First-principles data

RbCoZrS<sub>3</sub> (P2<sub>1</sub>/m, #11) | r²SCAN | average QTAIM atomic volume of Rb 26.9 Å^3 | average QTAIM atomic volume of Co 12.5 Å^3 | average QTAIM atomic volume of Zr 12.6 Å^3 | average QTAIM atomic volume of S 28.5 Å^3
Rb<sub>2</sub>LaBiTe<sub>4</sub> (P2/m, #10) | r²SCAN+rVV10 | average QTAIM atomic volume of Rb 30.2 Å^3 | average QTAIM atomic volume of La 23.8 Å^3 | average QTAIM atomic volume of Bi 27.2 Å^3 | average QTAIM atomic volume of Te 51.0 Å^3
Sr<sub>2</sub>PdAu<sub>4</sub>Sn<sub>3</sub> (P-4m2, #115) | r²SCAN | average QTAIM atomic volume of Sr 19.9 Å^3 | average QTAIM atomic volume of Pd 22.0 Å^3 | average QTAIM atomic volume of Au 27.1 Å^3 | average QTAIM atomic volume of Sn 23.4 Å^3
V3O4F2 (Pc) | r²SCAN+U | average QTAIM atomic volume of V 7.7 Å^3 | average QTAIM atomic volume of O 12.3 Å^3 | average QTAIM atomic volume of F 11.5 Å^3
Sr<sub>3</sub>Pt<sub>5</sub>Al<sub>6</sub> (Pmmn, #59) | r²SCAN | average QTAIM atomic volume of Sr 18.3 Å^3 | average QTAIM atomic volume of Pt 35.9 Å^3 | average QTAIM atomic volume of Al 9.1 Å^3
NaGaSi<sub>2</sub>O<sub>6</sub> clinopyroxene | r²SCAN | average QTAIM atomic volume of Na 7.8 Å^3 | average QTAIM atomic volume of Ga 6.9 Å^3 | average QTAIM atomic volume of Si 2.7 Å^3 | average QTAIM atomic volume of O 14.1 Å^3
CoTaTe4 (Pmn21) | r²SCAN+rVV10 | average QTAIM atomic volume of Co 12.1 Å^3 | average QTAIM atomic volume of Ta 15.2 Å^3 | average QTAIM atomic volume of Te 31.5 Å^3
CrNi9Sb2 (P4/mmm) | r²SCAN | average QTAIM atomic volume of Cr 9.9 Å^3 | average QTAIM atomic volume of Ni 11.4 Å^3 | average QTAIM atomic volume of Sb 16.1 Å^3
Hf<sub>2</sub>TiNi<sub>3</sub>PdAs<sub>4</sub> (Pm, #6) | r²SCAN | average QTAIM atomic volume of Hf 13.4 Å^3 | average QTAIM atomic volume of Ti 10.4 Å^3 | average QTAIM atomic volume of Ni 12.9 Å^3 | average QTAIM atomic volume of Pd 18.5 Å^3 | average QTAIM atomic volume of As 20.5 Å^3
CaMn<sub>4</sub>Ga<sub>8</sub> (I4/mmm, #139) | r²SCAN | average QTAIM atomic volume of Ca 13.6 Å^3 | average QTAIM atomic volume of Mn 13.5 Å^3 | average QTAIM atomic volume of Ga 17.9 Å^3
Zr<sub>2</sub>ZnC (R-3m, #166) | r²SCAN | average QTAIM atomic volume of Zr 14.3 Å^3 | average QTAIM atomic volume of Zn 23.6 Å^3 | average QTAIM atomic volume of C 14.5 Å^3
Sc4NbZn5 (P4/mmm) | r²SCAN | average QTAIM atomic volume of Sc 12.1 Å^3 | average QTAIM atomic volume of Nb 18.4 Å^3 | average QTAIM atomic volume of Zn 22.3 Å^3
AuSe3 (Pnma) | r²SCAN+rVV10 | average QTAIM atomic volume of Au 25.0 Å^3 | average QTAIM atomic volume of Se 27.6 Å^3
Tl<sub>2</sub>BiW<sub>3</sub>O<sub>12</sub> (R-3m, #166) | r²SCAN | average QTAIM atomic volume of Tl 34.4 Å^3 | average QTAIM atomic volume of Bi 15.3 Å^3 | average QTAIM atomic volume of W 8.6 Å^3 | average QTAIM atomic volume of O 14.8 Å^3
LaScIr (Pnma) | r²SCAN | average QTAIM atomic volume of La 23.6 Å^3 | average QTAIM atomic volume of Sc 12.3 Å^3 | average QTAIM atomic volume of Ir 35.0 Å^3
pyrite-type OsO<sub>2</sub> | r²SCAN | average QTAIM atomic volume of Os 11.3 Å^3 | average QTAIM atomic volume of O 8.8 Å^3
RbRuCl<sub>6</sub> (R-3m, #166) | r²SCAN+rVV10 | average QTAIM atomic volume of Rb 26.5 Å^3 | average QTAIM atomic volume of Ru 11.8 Å^3 | average QTAIM atomic volume of Cl 28.8 Å^3
CoGa<sub>2</sub>Al (Cmcm, #63) | r²SCAN | average QTAIM atomic volume of Co 16.7 Å^3 | average QTAIM atomic volume of Ga 15.0 Å^3 | average QTAIM atomic volume of Al 8.8 Å^3
ScCuZn2 (F-43m) | r²SCAN | average QTAIM atomic volume of Sc 10.8 Å^3 | average QTAIM atomic volume of Cu 16.7 Å^3 | average QTAIM atomic volume of Zn 16.1 Å^3
K<sub>2</sub>PuBr<sub>6</sub> (C2/m, #12) | r²SCAN+U | average QTAIM atomic volume of K 24.2 Å^3 | average QTAIM atomic volume of Pu 19.0 Å^3 | average QTAIM atomic volume of Br 42.3 Å^3
Sc<sub>2</sub>Se (Pnma, #62) | r²SCAN | average QTAIM atomic volume of Sc 16.2 Å^3 | average QTAIM atomic volume of Se 28.6 Å^3
C<sub>7</sub>H<sub>16</sub>ClN<sub>3</sub>SSn (P-1, #2) | r²SCAN+rVV10 | average QTAIM atomic volume of N 13.8 Å^3 | average QTAIM atomic volume of H 6.3 Å^3 | average QTAIM atomic volume of Sn 15.7 Å^3 | average QTAIM atomic volume of C 10.0 Å^3 | average QTAIM atomic volume of S 29.0 Å^3 | average QTAIM atomic volume of Cl 34.5 Å^3
Ta<sub>8</sub>Tc (I4/mmm, #139) | r²SCAN | average QTAIM atomic volume of Ta 17.3 Å^3 | average QTAIM atomic volume of Tc 19.3 Å^3
HgIn2NpCl6 (R3) | r²SCAN+U | average QTAIM atomic volume of Hg 49.2 Å^3 | average QTAIM atomic volume of In 31.8 Å^3 | average QTAIM atomic volume of Np 18.3 Å^3 | average QTAIM atomic volume of Cl 34.4 Å^3
Mg<sub>4</sub>Ni<sub>3</sub>Cu (P4/mmm, #123) | r²SCAN | average QTAIM atomic volume of Mg 5.5 Å^3 | average QTAIM atomic volume of Ni 22.9 Å^3 | average QTAIM atomic volume of Cu 22.2 Å^3
LiTlS2 (I-42d) | r²SCAN | average QTAIM atomic volume of Li 3.6 Å^3 | average QTAIM atomic volume of Tl 24.3 Å^3 | average QTAIM atomic volume of S 33.6 Å^3
Ba3GeO5 (R3m) | r²SCAN | average QTAIM atomic volume of Ba 25.8 Å^3 | average QTAIM atomic volume of Ge 8.6 Å^3 | average QTAIM atomic volume of O 17.6 Å^3
CdSb<sub>2</sub>O<sub>6</sub> (P-31m, #162) | r²SCAN | average QTAIM atomic volume of Cd 14.8 Å^3 | average QTAIM atomic volume of Sb 9.0 Å^3 | average QTAIM atomic volume of O 13.8 Å^3
Cr<sub>2</sub>Pd<sub>6</sub>Cu (Fmmm, #69) | r²SCAN | average QTAIM atomic volume of Cr 10.5 Å^3 | average QTAIM atomic volume of Pd 16.1 Å^3 | average QTAIM atomic volume of Cu 11.5 Å^3
BaYb<sub>2</sub>O<sub>4</sub> (Pnma, #62) | r²SCAN | average QTAIM atomic volume of Ba 21.8 Å^3 | average QTAIM atomic volume of Yb 12.4 Å^3 | average QTAIM atomic volume of O 14.5 Å^3
Sc8Te3 (C2/m) | r²SCAN | average QTAIM atomic volume of Sc 19.1 Å^3 | average QTAIM atomic volume of Te 36.9 Å^3
Hf<sub>2</sub>CP (P6<sub>3</sub>/mmc, #194) | r²SCAN | average QTAIM atomic volume of Hf 12.2 Å^3 | average QTAIM atomic volume of C 14.9 Å^3 | average QTAIM atomic volume of P 21.4 Å^3